{"compound": "T-phase (P42/nmc) Hf0.5Zr0.5O2 (101) film with 2 layers of metal ions and vacuum on both sides", "system": "indexed on a 3.6 × 3.6 × 5.2 Å cell, Hf and Zr in alternate planes, with 4 × (O replaced by 2 F) on each face per 45 Å² cell", "method": "r2SCAN+rVV10", "remark": "not checked against measurements; the film left that phase as it relaxed, and what it became depends on the search; the phase may yet survive in DFT", "excess normal force per unit width per face along the 7.16 Å cell edge (positive in tension) [N/m]": -1.70, "half the slab's total excess 2D stress perpendicular to the 7.16 Å lattice vector (tensile positive) [N/m]": 0.46, "abs. excess shear stress (per face, along the 7.16 Å cell axis) [N/m]": 1.49}
{"compound": "amorphous oxide with a metal composition of In:Ga:Zn = 3:1:1", "system": "O atom (neighbours Zn at 2.18 Å (which has 5 O), In at 2.18 Å (5 O), In at 2.19 Å (6 O), In at 2.41 Å (5 O); 3.36 Å from the defect) at an O vacancy holding one H (charge -1; as H on metal; the missing O was bonded to 3 In and 1 Ga; nearest metals Ga at 1.4 Å, In at 2.0 Å, In at 2.5 Å, In at 3.6 Å and Ga at 3.9 Å)", "method": "HSE06 on r2SCAN geometries", "remark": "such values missed their lab check; a learned potential made the glass; metals trap two of the electrons, and in HSE06 such forms are almost never as stable as charge +1", "¹⁷O NMR quadrupolar coupling parameter C_Q [MHz]": -3.10, "EFG tensor asymmetry": 0.26}
{"compound": "diamond cubic Si", "system": "C_i–H_i, in its lowest form at each charge", "method": "DD-r2SCAN", "minimum principal component of the elastic dipole tensor, charge state +1, Fermi level at the valence band maximum (positive for expansion) [eV]": -2.4, "intermediate principal value of the elastic dipole tensor (positive = expansive) for charge state +1, Fermi level at the VBM [eV]": 7.1, "largest principal value of the elastic dipole tensor in charge state +1 with the Fermi level at the VBM (positive for lattice expansion) [eV]": 16.0}
{"compound": "gas-phase dissociative ionization e⁻ + NHiPr → (CH3)2CNH + H⁺ + 2 e⁻", "system": "parent molecule: isopropylaminyl radical", "method": "ωB97M-V//ωB97X-D3(BJ)", "remark": "not checked against measurements", "thermochemical threshold E_th(0 K) [eV]": 14.42}